{"formula": "cyclo[CCH2CHCHCH]* → cyclo[CCHCHCHCH]* + H* on Hf/N-terminated HfN(100)", "xc": "harmonic transition-state theory on rev-vdW-DF2", "remark": "this method missed its lab check on barriers", "log10 of the forward rate constant in s⁻¹ (200 °C)": 6.2, "log10 of the forward rate constant in s⁻¹ (300 °C)": 7.4, "log10 of the forward rate constant in s⁻¹ (400 °C)": 8.3, "log10 of the backward rate constant in s⁻¹ (300 °C, per site at unit coverages)": -2.7}
{"formula": "IrO3* → IrO2* + O* on Ir(100)", "xc": "harmonic transition-state theory on optB88-vdW//rev-vdW-DF2", "remark": "the same calculation in rev-vdW-DF2 missed its lab check on barriers; no saddle, as the path falls straight to the products", "log10 of the forward rate constant in s⁻¹ (200 °C)": 12.3, "log10 of the forward rate constant in s⁻¹ (300 °C)": 12.3, "log10 of the forward rate constant in s⁻¹ (400 °C)": 12.4, "log10 of the backward rate constant in s⁻¹ (300 °C, per site at unit coverages)": 3.0}
{"formula": "the reaction CH3CH(CH3)OH* → CH3C(CH3)OH* + H* on Mo(110) precovered with 5.3 Br per nm²", "case": "1.12 nm² cell", "xc": "harmonic transition-state theory on RPBE//rev-vdW-DF2", "remark": "the layer rearranges into a higher form than its reference, and a lower one may exist; may be too fast, as any rise to the separated fragments isn't counted; the reactant is unbound in this method, so this means little", "log10 of the forward rate constant in s⁻¹ (200 °C)": -3.6, "log10 of the forward rate constant in s⁻¹ (300 °C)": -0.7, "log10 of the forward rate constant in s⁻¹ (400 °C)": 1.3}
{"formula": "Cl atom transfer from adsorbed Al(C2H5)Cl to the Al-terminated Ni2Al3(10-11) surface, leaving Al(C2H5)*", "xc": "harmonic transition-state theory on r²SCAN+rVV10//rev-vdW-DF2", "remark": "the same calculation in rev-vdW-DF2 missed its lab check on barriers", "log10 of the forward rate constant in s⁻¹ (200 °C)": 11.5, "log10 of the forward rate constant in s⁻¹ (300 °C)": 11.6, "log10 of the forward rate constant in s⁻¹ (400 °C)": 11.7, "log10 of the backward rate constant in s⁻¹ (300 °C, per site at unit coverages)": 7.5}
{"formula": "dissociation of adsorbed AlH2(N(CH3)2) into adsorbed AlH2 and adsorbed N(CH3)2 on Al/Ru-terminated RuAl(110)", "xc": "harmonic transition-state theory on r²SCAN+rVV10//rev-vdW-DF2", "remark": "the same calculation in rev-vdW-DF2 missed its lab check on barriers; the slab's lower magnetic state isn't used", "log10 of the forward rate constant in s⁻¹ (200 °C)": -0.3, "log10 of the forward rate constant in s⁻¹ (300 °C)": 1.7, "log10 of the forward rate constant in s⁻¹ (400 °C)": 3.1, "log10 of the backward rate constant in s⁻¹ (300 °C, per site at unit coverages)": 11.1, "log10 of the reaction probability per collision from the gas (300 °C)": 0.0}
{"formula": "elementary step SiBr2I* → SiBrI* + Br* on the Si-terminated ZrSi2(021) surface, axes c < a < b", "xc": "harmonic transition-state theory on r²SCAN+rVV10//rev-vdW-DF2", "remark": "the same calculation in rev-vdW-DF2 missed its lab check on barriers; the saddle is mainly another motion than the bond's breaking", "log10 of the forward rate constant in s⁻¹ (200 °C)": 8.3, "log10 of the forward rate constant in s⁻¹ (300 °C)": 8.9, "log10 of the forward rate constant in s⁻¹ (400 °C)": 9.4, "log10 of the backward rate constant in s⁻¹ (300 °C, per site at unit coverages)": 1.0}
{"formula": "H transfer from adsorbed CHCHNH2 to the Ni/Si-terminated NiSi(010) surface (unit cell with b < a < c) to give CHCHNH* and H*", "xc": "harmonic transition-state theory on r²SCAN+rVV10//rev-vdW-DF2", "remark": "the same calculation in rev-vdW-DF2 missed its lab check on barriers", "log10 of the forward rate constant in s⁻¹ (200 °C)": 8.1, "log10 of the forward rate constant in s⁻¹ (300 °C)": 9.1, "log10 of the forward rate constant in s⁻¹ (400 °C)": 9.9, "log10 of the backward rate constant in s⁻¹ (300 °C, per site at unit coverages)": 2.4}
{"formula": "reaction CH3NH2* → CH2NH2* + H* on Al-terminated D023-ZrAl3(110)", "xc": "harmonic transition-state theory on r²SCAN+rVV10//rev-vdW-DF2", "remark": "the same calculation in rev-vdW-DF2 missed its lab check on barriers", "log10 of the forward rate constant in s⁻¹ (200 °C)": -2.9, "log10 of the forward rate constant in s⁻¹ (300 °C)": -0.2, "log10 of the forward rate constant in s⁻¹ (400 °C)": 1.7, "log10 of the backward rate constant in s⁻¹ (300 °C, per site at unit coverages)": -1.6, "log10 of the reaction probability per collision from the gas (300 °C)": -6.4}
{"formula": "AlH2Cl* dissociating to AlH2* + Cl* on Al/Cu-terminated θ-CuAl2(101)", "xc": "harmonic transition-state theory on r²SCAN+rVV10//rev-vdW-DF2", "remark": "the same calculation in rev-vdW-DF2 missed its lab check on barriers", "log10 of the forward rate constant in s⁻¹ (200 °C)": 11.4, "log10 of the forward rate constant in s⁻¹ (300 °C)": 11.6, "log10 of the forward rate constant in s⁻¹ (400 °C)": 11.8, "log10 of the backward rate constant in s⁻¹ (300 °C, per site at unit coverages)": 11.1, "log10 of the reaction probability per collision from the gas (300 °C)": 0.0}
{"formula": "reaction TiCpCl3* + H* → TiCpCl2* + HCl* on N/Ti-terminated TiN(100)", "xc": "harmonic transition-state theory on RPBE//rev-vdW-DF2", "remark": "an adsorbed state has a lower form, perhaps behind a barrier; only an estimate, as no saddle converged; a reactant or product has no intact minimum", "log10 of the forward rate constant in s⁻¹ (200 °C, per site at unit coverages)": 3.4, "log10 of the forward rate constant in s⁻¹ (300 °C, per site at unit coverages)": 5.0, "log10 of the forward rate constant in s⁻¹ (400 °C, per site at unit coverages)": 6.0}
{"formula": "splitting of surface-bound CH3OH into surface-bound CH3O and H on the rhodium (211) surface already carrying 1.7 cyclopentadienyl ligands per square nanometer", "case": "1.78 nm² cell", "xc": "harmonic transition-state theory on rev-vdW-DF2", "remark": "this method missed its lab check on clean surfaces' barriers; the search may have missed a lower arrangement of the layer", "log10 of the forward rate constant in s⁻¹ (200 °C)": 8.9, "log10 of the forward rate constant in s⁻¹ (300 °C)": 9.7, "log10 of the forward rate constant in s⁻¹ (400 °C)": 10.2, "log10 of the backward rate constant in s⁻¹ (300 °C, per site at unit coverages)": 3.7}
{"formula": "splitting of surface-bound SiHF2 into surface-bound SiF2 and one hydrogen adatom on the molybdenum/silicon-terminated (110) face of tetragonal MoSi2", "xc": "harmonic transition-state theory on r²SCAN+rVV10//rev-vdW-DF2", "remark": "the same calculation in rev-vdW-DF2 missed its lab check on barriers; the saddle has no imaginary mode on a rigid slab; the saddle is mainly another motion than the bond's breaking", "log10 of the forward rate constant in s⁻¹ (200 °C)": 10.5, "log10 of the forward rate constant in s⁻¹ (300 °C)": 11.0, "log10 of the forward rate constant in s⁻¹ (400 °C)": 11.3, "log10 of the backward rate constant in s⁻¹ (300 °C, per site at unit coverages)": 10.7}
{"formula": "the reaction SiHCl3* → SiHCl2* + Cl* on Si-terminated MnP-type RhSi(011) (axes b < a < c) precovered with 10.1 F per nm²", "case": "1.58 nm² cell", "xc": "harmonic transition-state theory on RPBE//rev-vdW-DF2", "remark": "the surface itself rearranges; the layer rearranges into a lower form than its reference; the layer has a lower arrangement that the search missed; counts from the reactant's rearranged layer; the top may be too high, as its layer is in a higher form than the reactant's; may include a further rebuilding of the surface; the reactant is unbound in this method, so this means little", "log10 of the forward rate constant in s⁻¹ (200 °C)": -16.5, "log10 of the forward rate constant in s⁻¹ (300 °C)": -11.5, "log10 of the forward rate constant in s⁻¹ (400 °C)": -8.1}
{"formula": "the reaction Ti(CH3)2Cp2* → Ti(CH3)2(Cp)* + (Cp)* on Si-terminated C54-TiSi2(111) precovered with 3.9 N(CH3)2 per nm²", "case": "1.82 nm² cell", "xc": "harmonic transition-state theory on rev-vdW-DF2", "remark": "this method missed its lab check on clean surfaces' barriers; the search may have missed a lower arrangement of the layer; a lower path may have been missed; only an estimate, as no saddle converged; may be too fast, as any rise to the separated fragments isn't counted", "log10 of the forward rate constant in s⁻¹ (200 °C)": -15.4, "log10 of the forward rate constant in s⁻¹ (300 °C)": -9.9, "log10 of the forward rate constant in s⁻¹ (400 °C)": -6.0, "log10 of the reaction probability per collision from the gas (300 °C, if the layer doesn't block it)": -22.9}
{"formula": "surface reaction SiH3N(CH3)2* → SiH2N(CH3)2* + H* over PtSi(011), Si-terminated, axes b < a < c, with a preadsorbed Si density of 15.8 per nm²", "case": "1.58 nm² cell", "xc": "harmonic transition-state theory on r²SCAN+rVV10//rev-vdW-DF2", "remark": "the same calculation in rev-vdW-DF2 missed its lab check on clean surfaces' barriers; the surface itself rearranges; the search may have missed a lower arrangement of the layer; may be too fast, as any rise to the separated fragments isn't counted", "log10 of the forward rate constant in s⁻¹ (200 °C)": 5.4, "log10 of the forward rate constant in s⁻¹ (300 °C)": 6.6, "log10 of the forward rate constant in s⁻¹ (400 °C)": 7.5, "log10 of the reaction probability per collision from the gas (300 °C)": -1.9}
{"formula": "reaction TaCp(CO)4* → TaCp(CO)3* + CO* on N-terminated ε-TaN(10-11)", "xc": "harmonic transition-state theory on r²SCAN+rVV10//rev-vdW-DF2", "remark": "the same calculation in rev-vdW-DF2 missed its lab check on barriers", "log10 of the forward rate constant in s⁻¹ (200 °C)": 7.4, "log10 of the forward rate constant in s⁻¹ (300 °C)": 8.6, "log10 of the forward rate constant in s⁻¹ (400 °C)": 9.4, "log10 of the backward rate constant in s⁻¹ (300 °C, per site at unit coverages)": -11.7, "log10 of the reaction probability per collision from the gas (300 °C)": 0.0}